Simulation summary

crystal	symmetry	theory	colour CIELAB (L*)	colour CIELAB (a*)	colour CIELAB (b*)	colour CIELAB (C*)
MgRh2Ge	P4/mmm	DFT (r2SCAN)	76	-1	-2	3
MgAg4Sn	Cmmm	DFT (r2SCAN)	85	1	0.00	1
Hf8Si	I4/mmm	DFT (r2SCAN)	79	1	6	6
CsCl-type LiAg	Pm-3m	DFT (r2SCAN)	96	-1	2	2
ScMgPd2	Fm-3m	DFT (r2SCAN)	74	2	9	9
Zr3Rh2Au	P4/mmm	DFT (r2SCAN)	75	11	18	21
InHf2Te4	P2/m	r2SCAN+rVV10	66	3	3	4
Rh4Sn3P	Pm	DFT (r2SCAN)	76	1	4	4